Simulation summary

According to ωB97M-V//ωB97X-D3(BJ), gaseous AsH2I (name: iodoarsine) has a change in the anion's energy on relaxing from the neutral's geometry of -1.04 eV. At the r2SCAN ΔSCF on r2SCAN+rVV10 geometries level, a surface Ga atom (bonded to 4 O, and to F of the adsorbate; 1.7 Å below the adsorbate-free surface's top heavy atom) beside intact adsorbed XeF2 on bare amorphous InGaZnO4 (coverage 0.86 per nm²) (remark: its lab check passed, but had no case like this; one small patch, and a learned potential made the glass; at best metastable, as a reacted form is lower) shows a core-level Ga 2p3/2 binding-energy shift (relative to the substrate's own line) of -0.03 eV, an initial-state part of the Ga 2p3/2 shift (relative to the substrate's own line) of -0.33 eV and a final-state (screening) part of the Ga 2p3/2 shift (relative to the substrate's own line) of 0.30 eV. According to rev-vdW-DF2 on r2SCAN+rVV10 geometries, the reaction Si-O + H2 → Si-H + H-O of one molecule with one Si-O bond in borophosphosilicate glass with three B and two P to 14 Si (modelled as Si28B6P4O75) (at one 1.62 Å bond picked for a low product, with the attacked Si bonded to 4 O, and the leaving O to 1 B and 1 Si at an angle of 121° to the bond) (remark: not checked against measurements; the glass is a bond-switching model; other bonds change too; includes a lasting rearrangement of the glass) has an energy of the molecule beside the bond before it reacts (relative to the free gas and the empty glass) of 0.00 eV. According to transition-state theory on optB88-vdW//r2SCAN+rVV10, the reaction O-H* + Ru(cymene)(chd) → O-Ru(cymene)(chd·H)* (Ru(cymene)(chd) = (1,3-cyclohexadiene)(p-cymene)ruthenium) at a full inhibitor layer of (dimethylamino)trimethylsilane (bound by SiMe3(NMe2) + H* → SiC3H9* + C2H7N; 0.7 per nm²) on SiOCH, modeled as methylated amorphous SiO2 with 2.8 Si-CH3 and 1.4 OH per nm² (1.45 nm² cell, gas at 10 Pa) (remark: not checked against measurements; from a constrained structure, not a true saddle; one patch of a glass that a learned potential made; the product can fall back, so it assumes a further step that takes 1 s; the slab may have a lower form; with estimated vibrations) has a log10 of the net rate per site in s⁻¹, ignoring competing reactions (150 °C) of -9.7, a log10 of the net rate per site in s⁻¹, ignoring competing reactions (250 °C) of -9.5 and a log10 of the net rate per site in s⁻¹, ignoring competing reactions (350 °C) of -10.5.